formula & space group & system & theory & V/N [Å^3/atom] \\
\hline
Cd5S2Se3 & R3m & +1% biaxial strain in the (0001) plane & PBEsol & 27.0 \\
InCdSbSe & R3m, #160 & - & r2SCAN & 32.2 \\
Hg2Ga2O5 & R3m & - & HSE12 & 12.7 \\
GaAsSSe$_3$ & P1, #1 & - & PBE0 & 27.5 \\